- Pb5Sn3Se8 (P2/m), neutral missing Se atom (site 3 of 5), supercell of 32 atoms: PBE (remark: doubtful) net spin moment of the cell 0.000 μB
- In3GaP2As2 (Cm), (010) surface, 6.2 Å film: HSE06@PBE calculated band gap 1.01 eV
- GeSiO4 (Cmmm): HSE06@PBE calculated widest gap near the Fermi level 5.044 eV, calculated gap between filled and empty levels 5.044 eV
- LuAlO3 (I4/mcm): PBE highest zone-centre vibration of the computed cell 778.7 cm⁻¹
- Li4TaNb3O12 (R3): MACE-MPA-0 (machine-learned potential) formation energy -2.70 eV per atom
- InCu3O2 (R-3m), Zn dopant on a Cu site, 1 of 12 replaced: PBE lattice constant a 5.951 Å, lattice constant c 9.719 Å, mean distance from the doped site to its 2 nearest neighbours 1.993 Å, change in volume per atom -0.452 %
- FeCo2Ni(110) (P4/mmm), film thickness 6.9 Å: WC (remark: doubtful: it includes the strain energy of another functional's geometry) surface energy 2.74 J/m²
- CdHgSTe (P3m1), (11-20) surface, 8.7 Å film: RPBE electron affinity 3.78 eV
- bixbyite In2O3 (Ia-3), neutral H interstitial, 40-atom cell: r2SCAN+D3(BJ) calculated widest gap near the Fermi level 1.536 eV, calculated gap between filled and empty levels 0.000 eV [observed: undoped In2O3 (Ia-3): optical gap 3.7 eV]
- PdZnAl4 (I222), Mg dopant on a Zn site, 1-in-4 doping, with -1.2% equibiaxial strain parallel to (100): AM05 density of states within about 0.4 eV of the Fermi level 0.354 states/eV per atom
- GeS2 (P42/nmc), sheet, 1 layer: MACE-MPA-0 (machine-learned potential) (remark: doubtful: it includes the strain energy of another functional's geometry) formation energy -0.26 eV per atom
- Ta2NbN3(10-10) (P-62m), film thickness 4.5 Å: PBEsol mean distance to the nearest neighbour 2.003 Å, distance between the film's outermost nuclei 3.427 Å, shortest distance between two atoms 1.990 Å
- Mg2SSe (P3m1): PBE formation energy -1.33 eV per atom
- In4AlGaP4As2 (Cm): PBE formation energy -0.30 eV per atom
- ZrTiGe2Si2 (C2), (100) surface, 4.4 Å film: LDA (remark: doubtful: it includes the strain energy of another functional's geometry) surface energy 1.62 J/m²
- Li4Rh2HgSi (R3m), Ga dopant on a Si site, 1 of 4 replaced: LDA density of states within about 0.4 eV of the Fermi level 0.367 states/eV per atom
- In5Ga3Al2Sb10 (Pm): r2SCAN+D3(BJ) (remark: doubtful: it includes the strain energy of another functional's geometry) energy of mixing from Ga4AlSb5 and In4AlSb5 in the Cm structure 9.705 meV/atom
- In4SbAs3 (P-43m): PET-MAD-S 1.6 (machine-learned potential) highest zone-centre vibration of the computed cell 202.1 cm⁻¹, energy of mixing from InAs and InSb in the F-43m structure 19.90 meV/atom
- MgP2TiS6 (C2), sheet, 1 layer: r2SCAN (remark: not the ground state; doubtful: it includes the strain energy of another functional's geometry) cleavage energy 0.00 J/m²
- HfSn2GeO8 (Cmm2), neutral Hf on the Sn site (site 2 of 2), supercell of 24 atoms: LDA mean outward shift of the defect site's first shell of neighbours 0.002 Å, largest shift of a host atom 0.013 Å
- VSnSe4 (P2/m), sheet, 1L: LDA density of states within about 0.2 eV of the Fermi level 0.492 states/eV per atom, spin polarisation near the Fermi level 43.69 %, largest spin moment on one atom 0.904 μB
- BaCaF4 (R-3m), (11-20) surface, 4.1 Å film: revPBE surface energy 0.31 J/m²
- TiWAsP(010) (Imm2), film thickness 5.0 Å: PET-OMAD-S (machine-learned potential) surface energy 2.41 J/m²
- InGaAl2P4 (Pm), neutral interstitial In, supercell of 32 atoms: PBEsol largest shift of a host atom 2.878 Å